DFT results

Crystal & Space group & Case & Functional & Remark & (2+/0) level relative to the valence band maximum [eV] & ∂(ε(+2/0) − E$_{VBM}$)/∂P [meV/GPa] & Pressure derivative of the (+2/0) level depth below the conduction-band minimum [meV/GPa] \\
\hline
HfO2 & Pca21 & Ti on Hf's site next to interstitial O, in its lowest form at each charge & HSE06 hybrid DFT & not checked against measurements & 1.05 & 3 & 5 \\